Calculated properties

Q: What does DFT (PBEsol) give for La<sub>2</sub>SnSe<sub>5</sub> in Pbam, #55 (remark: without LO-TO splitting)?
A: The highest optical phonon frequency at Γ is 203 cm^-1.